Crystal  Symmetry  Case  experiment  Method  Result
CdZn3Se2Te2  R3m  +0.75% uniaxial strain along [11-20]  -  HSE06  calculated smallest direct gap 0.875 eV; energy relative to the unstrained cell 0.283 meV/atom; uniaxial stress, positive in tension 0.439 GPa
Al2Se5  I4/m  +1% uniaxial strain along [100]  -  evGW0@r2SCAN  calculated smallest direct gap 2.919 eV
BaBi2S4  Cmcm  -  -  PBEsol+D3(BJ)  calculated smallest direct gap 0.871 eV
YSc2InN4  Cmmm  (001) plane strained biaxially by +1%, remaining dimensions unchanged  -  HSE06  calculated smallest direct gap 1.872 eV; energy relative to the unstrained cell 3.350 meV/atom; mean in-plane stress, positive in tension 4.563 GPa
Bi4As2Se3  P-3m1  uniaxial [1-100] strain of -3%  -  HSE06+D3  calculated smallest direct gap 0.791 eV; energy relative to the unstrained cell 6.819 meV/atom; uniaxial stress, positive in tension -2.523 GPa
Ge4SF6  R3  pressure: 1.5 GPa  -  N12-SX  calculated smallest direct gap 4.181 eV
SrCoO6Br  P312  +1% uniaxial strain along [0001], other dimensions held  -  HSE06  calculated smallest direct gap 3.102 eV
B2PSb  R3m  ε = +2% along [11-20], all other strain components zero  -  HSE06  calculated smallest direct gap 1.523 eV
BaZnTe2O7  Ama2  (001) plane strained biaxially by -3%, remaining dimensions unchanged  -  HSE06  calculated smallest direct gap 3.886 eV; energy relative to the unstrained cell 18.63 meV/atom; mean in-plane stress, positive in tension -7.433 GPa
10H-SiC  P3m1  +1% biaxial strain in the (10-10) plane, other dimensions held  unstrained SiC (3C, F-43m): smallest direct gap = 5.8 eV (X5v-X1c critical point transition, assigned with band calculation, reflectivity)  GFN1-xTB (tight binding)  calculated smallest direct gap 2.972 eV
Ca2STe  R3m  -  -  PBEsol  calculated smallest direct gap 2.010 eV
Be2GeSiP4  I-4  -  -  SG4  calculated smallest direct gap 1.026 eV